SevenNet-l3i5 (machine-learned potential) run on ordered Hf₀.₈Ti₀.₂C (R3̄m) finished: lowest zone-centre optic mode frequency (negative when imaginary) = 78.00 cm⁻¹
PBE+D3(BJ) run on ZrSSe (P3m1) finished: lowest zone-centre optic mode frequency (negative when imaginary) = 115.8 cm⁻¹
rigid-ion Morse (force field) run on ordered Mg₀.₅Zn₀.₅O (Cmmm) finished: lowest zone-centre optic mode frequency (negative when imaginary) = 62.31 cm⁻¹
DFT (PBE) run on CrZr₂B₂ (P4/mbm) (remark: not the ground state) finished: lowest zone-centre optic mode frequency (negative when imaginary) = 116.2 cm⁻¹
PET-MAD-S 1.6 (machine-learned potential) run on NbHf₂TaSi₄ (Pmmm) finished: lowest zone-centre optic mode frequency (negative when imaginary) = -126.6 cm⁻¹
PET-OMat-S (machine-learned potential) run on ordered Ta₀.₅Nb₀.₅P (P6̄m2) finished: lowest zone-centre optic mode frequency (negative when imaginary) = 178.9 cm⁻¹
PET-OMat-S (machine-learned potential) run on IrCuAl4 (P4/mmm) finished: lowest zone-centre optic mode frequency (negative when imaginary) = 96.80 cm⁻¹
DFT (PBEsol) run on Pb2SSe (C2/m) finished: lowest zone-centre optic mode frequency (negative when imaginary) = 38.05 cm⁻¹
DFT (PBE) run on L12 Al₃Li, [001], [110] shear strain component = +2.25% finished: lowest zone-centre optic mode frequency (negative when imaginary) = 204.9 cm⁻¹
Stillinger-Weber (force field) run on Zn₃SeTe₂ (I4̄m2) finished: lowest zone-centre optic mode frequency (negative when imaginary) = 74.02 cm⁻¹
DFT (PBE) run on PbSrSn2O6 (P4mm) finished: lowest zone-centre optic mode frequency (negative when imaginary) = -78.37 cm⁻¹, ε∞ (isotropic average) = 5.198, static refractive index n(0) averaged over directions = 2.280
MACE-MPA-0 (machine-learned potential) run on NiFeAsBr (P3m1) finished: lowest zone-centre optic mode frequency (negative when imaginary) = 63.91 cm⁻¹
r2SCAN meta-GGA run on Al₂Ni (Immm), -1.6% (001) biaxial strain finished: lowest zone-centre optic mode frequency (negative when imaginary) = 212.7 cm⁻¹
PET-OMat-S (machine-learned potential) run on PtZrS₄, two-dimensional crystal finished: lowest zone-centre optic mode frequency (negative when imaginary) = -98.44 cm⁻¹
GFN1-xTB (tight binding) run on CuAgCl₂ (P3m1), at a pressure of 4 GPa finished: lowest zone-centre optic mode frequency (negative when imaginary) = 28.63 cm⁻¹
DFT (PBE) run on ZnSnTe₂, two-dimensional crystal, biaxial strain ε∥ = -1.5% finished: lowest zone-centre optic mode frequency (negative when imaginary) = 28.56 cm⁻¹
PBE+D3(BJ) run on K₃Cl₂Br (I4/mmm), +3% axial strain in the [110] direction finished: lowest zone-centre optic mode frequency (negative when imaginary) = 38.49 cm⁻¹
PET-OMat-S (machine-learned potential) run on PbGe15 (P3m1) finished: lowest zone-centre optic mode frequency (negative when imaginary) = 24.05 cm⁻¹
DFT (PBEsol) run on B2 RuSi, +1.5% (110) biaxial strain finished: lowest zone-centre optic mode frequency (negative when imaginary) = 192.8 cm⁻¹
MACE-MPA-0+D3(BJ) (machine-learned potential) run on SnAl₂PbO₆ (Imm2) finished: lowest zone-centre optic mode frequency (negative when imaginary) = -86.35 cm⁻¹
DFT (PBEsol) run on AlSb (Pa3̄) finished: lowest zone-centre optic mode frequency (negative when imaginary) = 53.31 cm⁻¹
DFT (PBE) run on HfTiS4 (Cmmm) finished: lowest zone-centre optic mode frequency (negative when imaginary) = -62.92 cm⁻¹
EAM (force field) run on AgMo (P2₁/m) (remark: doubtful) finished: lowest zone-centre optic mode frequency (negative when imaginary) = 74.43 cm⁻¹
r2SCAN meta-GGA run on hexagonal Na3Bi (P63/mmc) finished: lowest zone-centre optic mode frequency (negative when imaginary) = 35.82 cm⁻¹